Computed values

Crystal; Symmetry; Theory; Heat of formation [eV atom⁻¹]
NbOI2; C2; SevenNet-l3i5+D3(BJ) (machine-learned potential); -1.46
AgHg2BSe2S2; Pmn21; PBEsol; -0.20